{"compound": "ordered GaP₀.₂As₀.₈", "space_group": "I-4m2, tetragonal", "system": "(100)-oriented surface, d_slab = 4.0 Å", "method": "r2SCAN+D3(BJ)", "calculated smallest direct gap [eV]": 1.861, "lab value": "GaP0.2As0.8 (alloy, F-43m): band gap = 1.67 eV (polycrystal, 1e+17 carriers per cm³, 300 K, direct, electroreflectance)"}
{"compound": "Sn₂Cu₄Hf₄Si₂As₃P", "space_group": "Fmm2, orthorhombic", "method": "DFT (PBEsol)", "energy of formation [eV per atom]": -0.51}
{"compound": "Ag2Al2SeS3", "space_group": "C2", "method": "DFT (PBEsol)", "energy of formation [eV per atom]": -0.71}
{"compound": "Al₇P₂As₃Sb₂", "space_group": "R3m, rhombohedral", "system": "neutral P-on-Sb antisite (P_Sb) (site 2 of 2), 56-atom cell, μi = μi(pure element)", "method": "SevenNet-0 (machine-learned potential)", "defect formation energy [eV]": -1.12}